GGA-PBEsol gives a neutral Rh monovacancy ($\mathrm{V_{Rh}}$) (site 2 of 4) in Mg$_{3}$LaRh$_{8}$ [Cm, no. 8] (36 atoms per supercell, pure elements as reference) a defect formation energy of 1.33 eV.
MACE-MPA-0 (machine-learned potential) gives Pt$_{2}$Ni$_{5}$ [C2/m, no. 12] (remark: without LO-TO splitting) a top optical phonon of 228 cm-1.